Within DFT-r2SCAN, PdP₂ (#15) is found to have a mean distance from the Pd site to its 4 nearest neighbours of 2.347 Å.